DFT results

| formula | space group | functional | energy relative to the C2/c structure [meV/atom] |
|---|---|---|---|
| tetragonal silicon(IV) oxide | I4_1/amd, #141 | BKS (force field) | -137.6 |